## antipolar Pbca phase of ZrO2 with Sr substituted on 3.12% of the cation sites and 1.56% of the O sites vacant for charge compensation, film constrained in plane to the (001) net of the polar phase, biaxially strained by -1%, own lowest-energy orientation, alloy modeled by one Zr31SrO63 SQS
HSE06 on r2SCAN+rVV10 geometries results
remark: not checked against measurements
offset of the highest occupied level from that of the polar Pca2_1 film, aligned at the anions: -0.11 eV
conduction band minimum relative to that of the polar Pca21 film (aligned at the anions): 0.14 eV

## P42/nmc tetragonal modification of ZrO2, coherent with the (101) plane of the polar phase at +2% biaxial strain, in its own most stable orientation
r2SCAN+rVV10 results
remark: this method missed its lab check
average clamped static dielectric constant: 47.5
static κ normal to the film at fixed strain, fourfold axis about 45° off the film normal: 38.4
lowest principal static κ at fixed strain: 17.5
median principal value of the static relative permittivity tensor, constant strain: 60.2
maximum principal value of the clamped static dielectric tensor (constant strain): 64.8

## GeH4 adsorption on clean Ia-3 In2O3(111), intact molecule, surface coverage 0.56 nm^-2
RPBE-D3//r2SCAN+rVV10 results
remark: not checked against measurements; at best metastable, as a reacted form is lower in r2SCAN+rVV10
binding energy to the surface (negative if bound): -0.27 eV

## reaction SiFBrI⁺(g) → SiFBr⁺(g) + I(g)
ωB97M-V//ωB97X-D3(BJ) results
remark: not checked against measurements
E_diss at 0 K: 3.32 eV

## bare (0001) face of ruthenium, reaction Ru(EtCp)2 → C14H17Ru* + H* (by C-H scission; Ru(EtCp)2 = bis(ethylcyclopentadienyl)ruthenium) at a full inhibitor layer of 1-hexyne (bound by BuCCH → C6H9* + ½ H2; 6.3 per nm²), less one molecule per cell,, 10 Pa gas pressure, 1.57 nm² cell
transition-state theory on optB88-vdW//r2SCAN+rVV10 results
remark: not checked against measurements; assumes that the H is carried off; with estimated vibrations
base-10 logarithm of the per-site net rate in s⁻¹ at 150 °C, assuming no competing reactions: -23.0
base-10 logarithm of the per-site net rate in s⁻¹ at 250 °C, assuming no competing reactions: -18.9
base-10 logarithm of the per-site net rate in s⁻¹ at 350 °C, assuming no competing reactions: -16.1

## Ni5Al3 in Cmmm, Ni-Al divacancy, with the a axis shorter than b
RPBE results
remark: the same calculation in r2SCAN missed its lab check on diffusion in compounds; a lower path may exist
migration energy along a: 1.31 eV
activation energy for diffusion along a (formation + migration), stoichiometric crystal at 300 °C: 3.58 eV
E_m (∥ a) from the lowest metastable minimum on the path: 1.20 eV
E_m along b: 1.16 eV
Q_b (formation plus migration), stoichiometric composition at 300 °C: 3.43 eV
migration energy along b, referenced to the lowest-energy metastable state on the migration path: 1.05 eV

## a-Si3N4 slab terminated by NH2 (4.3 nm⁻²) and NH (4.3 nm⁻²), reaction W(CO)6 → WC6O6* (in which the surface's Si-N bond parts), slab cell with a surface area of 1.16 nm²
optB88-vdW//r2SCAN+rVV10 results
remark: not checked against measurements; its edge-sharing tetrahedra may be unusually reactive; one patch of a glass that a learned potential made; the slab has a lower form
reaction energy before product desorption, relative to the separated reactants: -1.10 eV

## reaction Ni(dmap)2(g) + 2 SiH3N(CH3)2(g) → NiSi2(s) + CH3N(CH3)CH2C(CH3)O(g) + CH3CHCH2(g) + 3 CH3NCH2(g) + 4 H2(g) + H2O(g), dmap: 1-dimethylamino-2-propoxide
rev-vdW-DF2 results
remark: this method missed its lab check, putting depositions too far uphill
reaction energy (electronic): 3.08 eV
reaction free energy ΔG(T = 200 °C, p_i = 1 bar for each gas): -2.81 eV
reaction free energy ΔG(T = 300 °C, p_i = 1 bar for each gas): -3.88 eV
reaction free energy ΔG(T = 400 °C, p_i = 1 bar for each gas): -4.95 eV

## otherwise chlorine-terminated Si(001) 2x1 surface, reaction Si4H10(g) → Si2H5* + Si2H5* (dissociative adsorption) at the two atoms of one dimer (bare Si and bare Si), lateral cell area of 2.36 nm²
r2SCAN+rVV10 results
newly formed Si–Si bond length in the product (shorter of two): 2.35 angstrom
product Si-Si bond distance (longer of the two bonds formed): 2.37 angstrom

## TaO(g) + e⁻ → Ta⁻(g) + O(g)
ωB97M-V//ωB97X-D3(BJ) results
remark: not checked against measurements; includes a large, rough spin-orbit shift; an atom's spin-orbit lowering may be too small
thermochemical threshold E_th(0 K): 7.90 eV

## 4H-SiC(0001), with one OH on each top Si atom, C atom (in C5H9N2, which has no bond to the surface; bonded to 3 H and N; one of 2 alike) of reacted 1,3-dimethylimidazol-2-ylidene (turned into C5H9N2 (with H from the slab, with no bond to the surface)), coverage 1.02 per nm²
r2SCAN ΔSCF on r2SCAN+rVV10 geometries results
remark: an idealized termination; other products may be lower
C 1s binding energy (referenced to the vacuum level of the adsorbate-free surface, calibrated to one measured line): 292.31 eV
E_B(C 1s) − E_B(substrate C 1s): 4.66 eV
initial-state component of the C 1s binding energy shift with respect to the substrate line: 2.52 eV
C 1s core-level shift from the substrate line (final-state part only): 2.14 eV

## dissociation of gaseous Mo(NH2)2⁻ into Mo(NH2)⁻ and NH2
ωB97M-V//ωB97X-D3(BJ) results
remark: not checked against measurements
E_diss at 0 K: 3.53 eV